DFT results

Calculations on Ag2B2S3Se (C2) (C2 order with 54% unlike pairs) with DFT-PBEsol (remark: doubtful: a label or description may not fit the structure that was computed) yield an energy relative to the C2 ordering with 46% unlike pairs of 0.011 meV per atom.